We ran r2SCAN on V2SnO6 in P-31m (spins alternating (11-20) planes) and found that its highest spin magnetic moment among all atomic sites is 0.000 μB and its energy relative to the ferromagnetically initialized configuration is 39.52 meV per V atom.